Task: estimate the r²SCAN result for a L21 Fe$_{2}$TiGa(100) slab.
Answer: surface energy 1.93 J/m2

Task: estimate the r2SCAN+rVV10 with HSE06 band edges result for a SrCuAs(10-12)/AlInAs$_{2}$(100) [zincblende (110)] stack.
Answer: valence band discontinuity ΔE$_{v}$ (positive if higher in SrCuAs) 0.816 eV and conduction band discontinuity ΔE$_{c}$ (positive if higher in SrCuAs) -0.0572 eV

Task: estimate the r2SCAN+rVV10 result for Rb$_{2}$Se$_{3}$(010) on ScF$_{3}$(100).
Answer: work of separation (WoS) 0.867 J/m2, shortest distance across the interface 2.61 angstrom and interface dipole Δ -2.88 eV

Q: What does r²SCAN give for Al on BP(110)?
A: The interfacial energy per unit area (γ$_{int}$) is 1.44 J/m2.

Task: estimate the r2SCAN+rVV10 result for Pd$_{3}$Sn(100) on cubic TaN(100).
Answer: work of separation (WoS) 2.85 J/m2, shortest distance across the interface 2.38 angstrom and contact potential difference Φ(Pd$_{3}$Sn) − Φ(TaN) 1.90 eV

Task: estimate the r2SCAN+rVV10 result for Mo0.25W0.75Se2 on WSeS.
Answer: binding energy between the layers 17.5 meV/Å^2, interlayer spacing 3.47 angstrom and interface dipole Δ 0.0227 eV

Q: What does r2SCAN+rVV10 give for cubic ZnS(111)B on Sr$_{3}$GaN$_{3}$(0001), lattice match 2?
A: The work of separation (WoS) is 1.36 J/m2, the shortest distance across the interface is 1.89 angstrom and the interface dipole Δ is 1.25 eV.

Task: estimate the r²SCAN result for tetragonal V$_{4}$MoMn (P4/mmm).
Answer: calculated band gap E$_{g}$ 0.00 eV